compound	space group	case	method	result
intermetallic Ni8Cu3	C2/m, monoclinic	neutral Cu_Ni (next to 2 Cu and 10 Ni), supercell size: 33 atoms	r²SCAN	near-Fermi-level density of states (DOS, window half-width ≈ 0.4 eV) 1.058 states/eV per atom; spin polarization P close to the Fermi level -67.96 %; total spin moment ms of the cell 14.06 μB; largest atomic spin magnetic moment 0.780 μB
intermetallic RhCo2Ni3Al6	P4mm, tetragonal	-	r²SCAN	near-Fermi-level density of states (DOS, window half-width ≈ 0.4 eV) 0.399 states/eV per atom; spin polarization P close to the Fermi level 6.88 %; largest atomic spin magnetic moment 0.698 μB